DFT results

AgSi₂ (I4/mcm), in the CuSi₂ lattice by PBEsol => density of states within about 0.2 eV of the Fermi level 0.429 states/eV per atom
AgSbSeTe (P3m1) by PBE => lowest optical phonon at the zone centre (negative if imaginary) 41.84 cm⁻¹